ScWF6 in R-3 by r²SCAN+U => elastic stiffness C15 -6.4 GPa
Sc2CuAs in P2_1/m by r2SCAN => elastic stiffness C44 78.5 GPa, elastic stiffness C55 46.5 GPa, elastic stiffness C66 69.7 GPa, elastic stiffness C15 -8.9 GPa, elastic stiffness C25 -0.2 GPa, elastic stiffness C35 -5.7 GPa
AgIn(HPO4)2 in P2_1/c by r2SCAN => elastic stiffness C44 22.1 GPa, elastic stiffness C55 28.7 GPa, elastic stiffness C66 15.5 GPa, elastic stiffness C15 7.8 GPa, elastic stiffness C25 11.2 GPa, elastic stiffness C35 -1.6 GPa
Ta5WMn4 in P4/mmm by r2SCAN => elastic stiffness C11 433 GPa, elastic stiffness C12 173 GPa, elastic stiffness C13 151 GPa, elastic stiffness C33 459 GPa, elastic stiffness C44 91.8 GPa, elastic stiffness C66 88.4 GPa
Sr2RhCuAl4 in Amm2 by r2SCAN => elastic stiffness C44 29.4 GPa, elastic stiffness C55 29.7 GPa, elastic stiffness C66 63.2 GPa
CrPSe3S in C2/m by r²SCAN+rVV10 => elastic stiffness C44 5.3 GPa, elastic stiffness C55 15.3 GPa, elastic stiffness C66 45.8 GPa, elastic stiffness C15 2.4 GPa, elastic stiffness C25 5.5 GPa, elastic stiffness C35 -2.6 GPa
Sc6CO5 in C2/m by r2SCAN => elastic stiffness C46 16.4 GPa
C4H4Br2CuN8O6 in P2_1/c by r²SCAN+rVV10 => elastic stiffness C46 -3.4 GPa
SrAgZn2 in R3m by r2SCAN => elastic stiffness C11 98.1 GPa, elastic stiffness C12 38.3 GPa, elastic stiffness C13 19.8 GPa, elastic stiffness C33 69.1 GPa, elastic stiffness C44 9.9 GPa, elastic stiffness C14 3.6 GPa
CsNO2 in P3_121 by r2SCAN => elastic stiffness C11 29.8 GPa, elastic stiffness C12 11.8 GPa, elastic stiffness C13 13.0 GPa, elastic stiffness C33 30.4 GPa, elastic stiffness C44 6.4 GPa, elastic stiffness C14 0.2 GPa
LaYCuGa in F-43m by r2SCAN => elastic stiffness C11 96.8 GPa, elastic stiffness C12 46.2 GPa, elastic stiffness C44 27.6 GPa
Sc2Co2Si in C2/c by r2SCAN => elastic stiffness C44 46.1 GPa, elastic stiffness C55 58.9 GPa, elastic stiffness C66 68.5 GPa, elastic stiffness C15 -18.0 GPa, elastic stiffness C25 13.2 GPa, elastic stiffness C35 -9.1 GPa
PdZn3 in Pmmn by r2SCAN => elastic stiffness C44 22.4 GPa, elastic stiffness C55 52.9 GPa, elastic stiffness C66 32.0 GPa
CaIrPt in Imma by r2SCAN => elastic stiffness C44 99.8 GPa, elastic stiffness C55 96.2 GPa, elastic stiffness C66 64.0 GPa
La6Mg5Ga in Cmmm by r2SCAN => elastic stiffness C11 76.3 GPa, elastic stiffness C12 4.6 GPa, elastic stiffness C13 30.1 GPa, elastic stiffness C22 74.9 GPa, elastic stiffness C23 30.3 GPa, elastic stiffness C33 47.9 GPa
C10H14Cl2CoN2O2 in P-1 by r²SCAN+rVV10 => elastic stiffness C24 0.7 GPa, elastic stiffness C25 -2.1 GPa, elastic stiffness C26 -3.8 GPa, elastic stiffness C34 0.4 GPa, elastic stiffness C35 -1.3 GPa, elastic stiffness C36 0.2 GPa
Mn2Pd9Au in P4/mmm by r2SCAN => elastic stiffness C11 207 GPa, elastic stiffness C12 149 GPa, elastic stiffness C13 144 GPa, elastic stiffness C33 208 GPa, elastic stiffness C44 76.9 GPa, elastic stiffness C66 82.9 GPa
Ba4Zn3Ga in Pmm2 by r2SCAN => elastic stiffness C11 52.6 GPa, elastic stiffness C12 10.9 GPa, elastic stiffness C13 12.5 GPa, elastic stiffness C22 42.5 GPa, elastic stiffness C23 18.0 GPa, elastic stiffness C33 38.2 GPa
Ti5C4O in Immm by r2SCAN => elastic stiffness C11 515 GPa, elastic stiffness C12 118 GPa, elastic stiffness C13 133 GPa, elastic stiffness C22 531 GPa, elastic stiffness C23 127 GPa, elastic stiffness C33 495 GPa
MgRu2Sn2 in P4/mbm by r2SCAN => elastic stiffness C11 192 GPa, elastic stiffness C12 147 GPa, elastic stiffness C13 99.4 GPa, elastic stiffness C33 243 GPa, elastic stiffness C44 73.0 GPa, elastic stiffness C66 41.3 GPa
La2Mg4CoRh in Amm2 by r2SCAN => elastic stiffness C11 73.9 GPa, elastic stiffness C12 52.4 GPa, elastic stiffness C13 26.6 GPa, elastic stiffness C22 64.0 GPa, elastic stiffness C23 44.1 GPa, elastic stiffness C33 76.7 GPa
Ca4LaSe5 in I4/mmm by r²SCAN+rVV10 => elastic stiffness C11 106 GPa, elastic stiffness C12 52.0 GPa, elastic stiffness C13 18.9 GPa, elastic stiffness C33 132 GPa, elastic stiffness C44 27.4 GPa, elastic stiffness C66 60.6 GPa
Y8Zn2In in C2/m by r2SCAN => elastic stiffness C44 28.7 GPa, elastic stiffness C55 19.4 GPa, elastic stiffness C66 33.4 GPa, elastic stiffness C15 -8.7 GPa, elastic stiffness C25 8.7 GPa, elastic stiffness C35 -3.6 GPa
LaSc5Sb6 in C2/m by r²SCAN+rVV10 => elastic stiffness C46 19.8 GPa